Simulation summary

Task: estimate the PBEsol on HSE06 geometries result for C on B's site next to C on B's site in BN (F-43m) (charge -1, spin 1/2, about C1 symmetry, nucleus: B with 4 N at 1.53 to 1.56 Å, 2.5 Å from the atom with the most spin) (remark: this charge is never the stable one).
Answer: isotropic ¹¹B hyperfine coupling a 17.4 MHz, axial ¹¹B hyperfine coupling b (A∥ = a + 2b) 1.61 MHz and net spin on the atom (in its Voronoi cell) 0.013 electrons